Task: estimate the DFT-r2SCAN result for ordered Ge$_{0.8125}$Si$_{0.1875}$ (R3m).
Answer: a 3.978 angstrom, c-axis length 77.96 angstrom, mass density 4.796 g/cm^3 and average distance from each atom to its closest neighbor 2.427 angstrom

Q: What does DFT-PBEsol give for CoPd5 (Cmmm)?
A: The average DOS within approximately ±0.2 eV of the Fermi level is 1.429 states/eV per atom, the spin polarization ratio near the Fermi energy is -53.18 %, the largest local magnetic moment (spin contribution) is 2.099 μ_B, the MAE (positive for easy axis) is -0.020 meV per atom, the K$_u$ is -0.234 MJ/m³ and the element-resolved orbital moment for the most magnetic element is 0.122 μ_B.